* Ba3ZnIrO6 (C2/c): r²SCAN shifted to the HSE06 gap principal refractive index at 589 nm (40° from a) 2.32, refractive index n_b at 589 nm 1.94, n(589 nm) at 37° from c 2.07
* Ba8MgAu2 (C2/m, no. 12): r2SCAN formation enthalpy -0.26 eV/atom
* Li2NbO3 (Immm, no. 71): r2SCAN mean Bader charge on lithium atoms 0.90 e, mean Bader charge on oxygen atoms -1.40 e
* C16H13BrO2S (P-1, no. 2): r²SCAN + SOC hole-band spin splitting 0.00 meV, valence-band spin-splitting strength α_v 0.00 eV Å, spin splitting Δ_CB 0.00 meV, conduction-band spin-splitting coefficient α 0.00 eV Å
* Sc4GeSbSe2 (P2/m, no. 10): r2SCAN interband imaginary permittivity ε″ at 0.5 eV 1.8, interband imaginary permittivity ε″ at 0.75 eV 3.4, interband imaginary permittivity ε″ at 1 eV 7.2, interband imaginary permittivity ε″ at 1.25 eV 9.7, interband imaginary permittivity ε″ at 1.5 eV 12, interband imaginary permittivity ε″ at 2 eV 13
* Li3Mg2PuO6 (C2/m): r2SCAN energy offset ΔE to the next same-spin valence band 0.08 eV
* Ag14ZnSb (Amm2, no. 38): r2SCAN Sb 5p orbital occupancy per atom 3.9, centroid of the occupied Sb 5p PDOS (E_F = 0) -3.98 eV
* Ta4IrC2 (Cmcm, no. 63): r2SCAN avg. Im ε_inter for λ from 800 to 2500 nm 43